Computed values

NaRuO3 (P21/m); AM05; net magnetization: 0.20 Bohr magnetons per atom
MoKCs₂BrCl₅ (I4mm, #107); DD-r²SCANH; net magnetization: 0.30 Bohr magnetons per atom
Cu₃CoMg₂O₆ (Pm, #6), up-up-down spin configuration; r2SCAN; net magnetization: 0.11 Bohr magnetons per atom
GaV₃O₈ (Cm, #8), FM state; r2SCAN; net magnetization: 0.17 Bohr magnetons per atom
Ta₂TiYO₈ (I4̄, #82); MGGAC; net magnetization: 0.08 Bohr magnetons per atom
LaFeC2 (Cc); r2SCAN; net magnetization: 0.30 Bohr magnetons per atom
LaNiAs (P63/mmc), on the lattice of LaNiSb; PBEsol; net magnetization: 0.00 Bohr magnetons per atom
Ir2Ni12CuAg (Cmmm); r2SCAN (remark: doubtful: two programs disagree under PBEsol); net magnetization: 0.64 Bohr magnetons per atom
GdLaH₂I₄ (C2/m, #12); HSE06+D3(BJ); net magnetization: 0.88 Bohr magnetons per atom
BiPt₆Cr (P4/mmm, #123); LDA; net magnetization: 0.42 Bohr magnetons per atom
Ni₅VAs (P4/mmm, #123); vdW-DF2; net magnetization: 0.13 Bohr magnetons per atom
NiCoCaGe₂ (I4̄m2, #119); r2SCAN; net magnetization: 0.22 Bohr magnetons per atom
FeAlAu₂O₄ (R3̄m, #166); HISS; net magnetization: 0.62 Bohr magnetons per atom
Sc4NiIn3 (P4/mmm), spins ferromagnetic; LDA; net magnetization: 0.00 Bohr magnetons per atom
Ba2Al3FeO8 (P3); revTPSS; net magnetization: 0.36 Bohr magnetons per atom
Ni₂Fe₅ (C2/m, #12); LDA; net magnetization: 1.94 Bohr magnetons per atom
Ni₅Pd₃ (Cmmm, #65); TM; net magnetization: 0.58 Bohr magnetons per atom
LiMnBi (P4/nmm), on the lattice of LiMnSb; HSE06; net magnetization: 1.63 Bohr magnetons per atom
In₃Co₄Mn (R3̄m, #166); HSE06; net magnetization: 1.24 Bohr magnetons per atom
CrBO4 (I-4); BLYP; net magnetization: 0.17 Bohr magnetons per atom
Ni₇Pd₃ (C2/m, #12); optPBE-vdW; net magnetization: 0.54 Bohr magnetons per atom
MnRu8Pt2Pd (Amm2), on the lattice of MnFe8Pt2Pd; r2SCAN; net magnetization: 0.21 Bohr magnetons per atom
CeHI2 (P63/mmc); r²SCAN+D3(BJ); net magnetization: 0.25 Bohr magnetons per atom
RuNi5Cu2 (P-6m2); PBEsol; net magnetization: 0.40 Bohr magnetons per atom